{"compound": "Mo3SSe5", "space_group": "Cm", "system": "+1.5% biaxial strain in the (001) plane, other dimensions held", "method": "MACE-MPA-0+D3(BJ) (machine-learned potential)", "strain energy E_s [meV atom⁻¹]": 3.970, "mean biaxial stress (tension positive) [GPa]": 2.050}
{"compound": "BaCuO2", "space_group": "Cmmm", "system": "-0.8% uniaxial strain along [010]", "method": "r²SCAN", "strain energy E_s [meV atom⁻¹]": 0.703, "applied uniaxial stress (σ > 0 for tension) [GPa]": -1.847}
{"compound": "Pb4Se2SnTe3", "space_group": "R-3m", "system": "+0.75% biaxial strain in the (0001) plane", "method": "CHGNet 0.3.0 (machine-learned potential)", "strain energy E_s [meV atom⁻¹]": 0.218, "mean biaxial stress (tension positive) [GPa]": 0.139}
{"compound": "fcc elemental rhodium", "system": "-1% uniaxial strain along [110]", "method": "GFN1-xTB (tight binding)", "strain energy E_s [meV atom⁻¹]": 0.892, "applied uniaxial stress (σ > 0 for tension) [GPa]": -2.413}
{"compound": "tricopper nitride", "space_group": "Pm-3m", "system": "+0.8% biaxial strain in the (110) plane", "method": "r²SCAN", "strain energy E_s [meV atom⁻¹]": 0.924, "mean biaxial stress (tension positive) [GPa]": 1.353}
{"compound": "Cd5Hg2Te7", "space_group": "R3m", "system": "+3% biaxial strain in the (0001) plane", "method": "PET-MAD-S 1.6 (machine-learned potential)", "strain energy E_s [meV atom⁻¹]": 12.98, "mean biaxial stress (tension positive) [GPa]": 1.953}
{"compound": "HfN", "space_group": "P-62m", "system": "+1.5% biaxial strain in the (0001) plane", "method": "r²SCAN", "strain energy E_s [meV atom⁻¹]": 8.800, "mean biaxial stress (tension positive) [GPa]": 7.448}
{"compound": "La2Pd3CuGa4", "space_group": "P-4m2", "system": "-2.4% uniaxial strain along [100]", "method": "PET-OMAD-S (machine-learned potential)", "strain energy E_s [meV atom⁻¹]": 1.065, "applied uniaxial stress (σ > 0 for tension) [GPa]": -0.789}
{"compound": "V2MoO8", "space_group": "Cmm2", "system": "+1.5% uniaxial strain along [100]", "method": "r²SCAN", "strain energy E_s [meV atom⁻¹]": 2.185, "applied uniaxial stress (σ > 0 for tension) [GPa]": 3.609}
{"compound": "Cu2Pd3W", "space_group": "P4/mmm", "system": "+2% biaxial strain in the (001) plane", "method": "PET-OMAD-S (machine-learned potential)", "strain energy E_s [meV atom⁻¹]": 5.845, "mean biaxial stress (tension positive) [GPa]": 3.042}
{"compound": "triiron aluminide", "space_group": "Fm-3m", "system": "-1% biaxial strain in the (111) plane", "method": "SCAN+rVV10", "remark": "doubtful", "strain energy E_s [meV atom⁻¹]": 1.502, "mean biaxial stress (tension positive) [GPa]": -3.405}
{"compound": "silicon(IV) oxide", "space_group": "P2_12_12_1", "system": "+0.5% biaxial strain in the (001) plane", "method": "MACE-MPA-0 (machine-learned potential)", "strain energy E_s [meV atom⁻¹]": 0.128, "mean biaxial stress (tension positive) [GPa]": 0.255}
{"compound": "IrCoAl2", "space_group": "P4/mmm", "system": "+3% biaxial strain in the (001) plane, other dimensions held", "method": "PET-OMat-S (machine-learned potential)", "strain energy E_s [meV atom⁻¹]": 30.06, "mean biaxial stress (tension positive) [GPa]": 11.76}
{"compound": "Ba2IrO4", "space_group": "I4/mmm", "system": "+0.8% biaxial strain in the (100) plane", "method": "PET-MAD-S 1.6 (machine-learned potential)", "strain energy E_s [meV atom⁻¹]": 0.868, "mean biaxial stress (tension positive) [GPa]": 1.155}
{"compound": "AgCuIn2S4", "space_group": "I-42m", "system": "+3.38% shear strain between [001] and [110]", "method": "PET-MAD-S 1.6 (machine-learned potential)", "strain energy E_s [meV atom⁻¹]": 2.072, "shear stress σ_s [GPa]": 0.884}
{"compound": "AlAuSc", "space_group": "P-62c", "system": "-0.8% biaxial strain in the (10-10) plane", "method": "r²SCAN", "remark": "doubtful: the k-mesh, or the interpolation on it, may be too coarse", "strain energy E_s [meV atom⁻¹]": 1.375}